First-principles data

Q: What does PBEsol give for GeNi2Pd3Si2V (#6)?
A: The density of states N(E) averaged over approximately EF ± 0.4 eV is 0.671 states/eV per atom, the degree of spin polarisation around EF is -1.48 % and the highest spin moment of any atom is 0.997 μ_B.